{"formula": "RbCu6P2", "sg": "P4/mmm", "xc": "r²SCAN+rVV10", "maximum directional plasma frequency ωp,max [eV]": 5.48, "plasma frequency spread Δωp (max − min) [eV]": 4.39}
{"formula": "1T-CoTe2", "xc": "r²SCAN+rVV10", "maximum directional plasma frequency ωp,max [eV]": 5.13, "average in-plane plasma frequency [eV]": 5.13}
{"formula": "ThC2", "sg": "C2/c", "xc": "r²SCAN+rVV10", "maximum directional plasma frequency ωp,max [eV]": 5.87, "plasma frequency spread Δωp (max − min) [eV]": 3.50}
{"formula": "KBaAu4", "sg": "P6/mmm", "xc": "r²SCAN+rVV10", "maximum directional plasma frequency ωp,max [eV]": 4.79, "plasma frequency spread Δωp (max − min) [eV]": 1.98}
{"formula": "NaMg5As", "sg": "P4/nmm", "xc": "r²SCAN+rVV10", "maximum directional plasma frequency ωp,max [eV]": 4.99, "plasma frequency spread Δωp (max − min) [eV]": 3.27}
{"formula": "LiCaSi2", "sg": "Pnma", "xc": "r²SCAN+rVV10", "maximum directional plasma frequency ωp,max [eV]": 4.00, "plasma frequency spread Δωp (max − min) [eV]": 1.87}
{"formula": "Sr2Pd2In", "sg": "C2/c", "xc": "r²SCAN+rVV10", "maximum directional plasma frequency ωp,max [eV]": 3.16, "plasma frequency spread Δωp (max − min) [eV]": 1.11}
{"formula": "Ti2C", "sg": "R-3m", "xc": "r²SCAN+rVV10", "maximum directional plasma frequency ωp,max [eV]": 4.06, "plasma frequency spread Δωp (max − min) [eV]": 1.04}
{"formula": "Y3Sn2Ge3", "sg": "Cmcm", "xc": "r²SCAN+rVV10", "maximum directional plasma frequency ωp,max [eV]": 5.03, "plasma frequency spread Δωp (max − min) [eV]": 3.61}
{"formula": "Pb4Ta5Te2Se8", "sg": "R3m", "xc": "r²SCAN+rVV10", "maximum directional plasma frequency ωp,max [eV]": 4.43, "average in-plane plasma frequency [eV]": 4.43}
{"formula": "LuCoC", "sg": "P42/mmc", "xc": "r²SCAN+rVV10", "maximum directional plasma frequency ωp,max [eV]": 2.89, "plasma frequency spread Δωp (max − min) [eV]": 0.83}
{"formula": "Mo2S3", "sg": "P21/m", "xc": "r²SCAN+rVV10", "maximum directional plasma frequency ωp,max [eV]": 4.64}
{"formula": "Ba2Hg", "sg": "I4/mmm", "xc": "r²SCAN+rVV10", "maximum directional plasma frequency ωp,max [eV]": 3.78, "plasma frequency spread Δωp (max − min) [eV]": 0.49}
{"formula": "Mg2Rh", "sg": "I4/mmm", "xc": "r²SCAN+rVV10", "maximum directional plasma frequency ωp,max [eV]": 6.47, "plasma frequency spread Δωp (max − min) [eV]": 1.39}
{"formula": "NdIrPt2Be2", "sg": "P6/mmm", "xc": "r²SCAN+rVV10", "maximum directional plasma frequency ωp,max [eV]": 7.47, "plasma frequency spread Δωp (max − min) [eV]": 4.12}
{"formula": "Ca5Au2", "sg": "C2/c", "xc": "r²SCAN+rVV10", "maximum directional plasma frequency ωp,max [eV]": 3.10, "plasma frequency spread Δωp (max − min) [eV]": 0.36}
{"formula": "Y3Pb2Ge3", "sg": "Cmcm", "xc": "r²SCAN+rVV10", "maximum directional plasma frequency ωp,max [eV]": 5.08, "plasma frequency spread Δωp (max − min) [eV]": 3.33}
{"formula": "CuTe2", "sg": "P-3m1", "xc": "r²SCAN+rVV10", "maximum directional plasma frequency ωp,max [eV]": 8.45, "average in-plane plasma frequency [eV]": 6.93}
{"formula": "Y3Si3F2", "sg": "Cmcm", "xc": "r²SCAN+rVV10", "maximum directional plasma frequency ωp,max [eV]": 3.89, "middle plasma frequency divided by the lowest": 5.0}
{"formula": "La3Ir2C2I2", "sg": "Immm", "xc": "r²SCAN+rVV10", "maximum directional plasma frequency ωp,max [eV]": 6.12, "plasma frequency spread Δωp (max − min) [eV]": 5.36}
{"formula": "NdPt2B2C", "sg": "I4/mmm", "xc": "r²SCAN+rVV10", "maximum directional plasma frequency ωp,max [eV]": 5.18, "plasma frequency spread Δωp (max − min) [eV]": 0.15}
{"formula": "Y3RuI3", "sg": "P21/m", "xc": "r²SCAN+rVV10", "maximum directional plasma frequency ωp,max [eV]": 1.32, "middle plasma frequency divided by the lowest": 1.2}
{"formula": "BaCu6P2", "sg": "P4/mmm", "xc": "r²SCAN+rVV10", "maximum directional plasma frequency ωp,max [eV]": 4.84, "plasma frequency spread Δωp (max − min) [eV]": 1.13}
{"formula": "HfCuSiAs", "sg": "P4/nmm", "xc": "r²SCAN+rVV10", "maximum directional plasma frequency ωp,max [eV]": 4.15, "plasma frequency spread Δωp (max − min) [eV]": 2.14}